| Compound | Case | Functional | Remark | Classical hole capture barrier at charge +1 from the configuration coordinate diagram [eV] | Eb (Marcus), hole capture, q = +1 [eV] |
|---|---|---|---|---|---|
| monoclinic Ga2O3 | Nb(Ga), on the Ga site with 6 O neighbours at a mean 2.00 Å, net spin 0 μB at charge +2 and 1 μB at charge +1 | HSE | the host also self-traps holes; such barriers missed their lab check, and real ones can be far lower | 1.09 | 0.92 |